Calculated properties

GGA-PBEsol run on As4Ga6PSb (P1) finished: energy relative to the composition-weighted average of Ga6P5Sb and Ga6As5Sb in their Cm forms = 7.644 meV per atom